Simulation summary

Compound, Functional, Remark, Result
CCHCO* dissociation into CHC* and CO* on Ru(101̄5), harmonic transition-state theory on rev-vdW-DF2, this method missed its lab check on barriers, "log10 of the forward rate constant in s⁻¹ (200 °C) 11.9; log10 of the forward rate constant in s⁻¹ (300 °C) 12.2; log10 of the forward rate constant in s⁻¹ (400 °C) 12.5; log10 of the backward rate constant in s⁻¹ (300 °C, per site at unit coverages) 1.6"
CCHCH₂CCCHCHC* dissociation into CHCCCH₂CHC* and CHC* on Rh(211), harmonic transition-state theory on r²SCAN+rVV10//rev-vdW-DF2, the same calculation in rev-vdW-DF2 missed its lab check on barriers; the slab's lower magnetic state isn't used, "log10 of the forward rate constant in s⁻¹ (200 °C) -0.5; log10 of the forward rate constant in s⁻¹ (300 °C) 2.0; log10 of the forward rate constant in s⁻¹ (400 °C) 3.7; log10 of the backward rate constant in s⁻¹ (300 °C, per site at unit coverages) -2.8"
the reaction Al(CH3CH(CH2)CH3)3* + ScCl3* → Al(CH3CH(CH2)CH3)3Cl* + ScCl2* on Al/Sc-terminated Al3Sc(111), harmonic transition-state theory on rev-vdW-DF2, "this method missed its lab check on barriers; only an estimate, as no saddle converged", "log10 of the forward rate constant in s⁻¹ (200 °C, per site at unit coverages) -0.1; log10 of the forward rate constant in s⁻¹ (300 °C, per site at unit coverages) 2.0; log10 of the forward rate constant in s⁻¹ (400 °C, per site at unit coverages) 3.5; log10 of the backward rate constant in s⁻¹ (300 °C, per site at unit coverages) 11.6"
surface reaction IrCl₃(ads) + B(ads) → IrCl₂(ads) + BCl(ads) on Ir(111), harmonic transition-state theory on optB88-vdW//rev-vdW-DF2, the same calculation in rev-vdW-DF2 missed its lab check on barriers, "log10 of the forward rate constant in s⁻¹ (200 °C, per site at unit coverages) 6.8; log10 of the forward rate constant in s⁻¹ (300 °C, per site at unit coverages) 7.8; log10 of the forward rate constant in s⁻¹ (400 °C, per site at unit coverages) 8.6"